Computed values

r2SCAN+rVV10 run on rearranged F-containing amorphous Al₂O₃ after adsorption of 7.2 HF/nm², removal of one surface atom as H2O(g), 1.11 nm² slab cell (remark: not checked against measurements; a rebuilt layer, which a real surface needn't reach; an upper bound; one patch of a glass that a learned potential made) finished: removal energy at the easiest site found, with any ligands taken from the surface = 1.47 eV
r2SCAN+rVV10 run on SrTiO₃(001) (tetragonal, TiO₂-terminated), bare before adsorption of 14.9 HF per nm², removal of one surface atom as SrF2(g), 1.21 nm² slab cell (remark: not checked against measurements; a rebuilt layer, which a real surface needn't reach; an upper bound) finished: removal energy at the easiest site found, with any ligands taken from the surface = 4.99 eV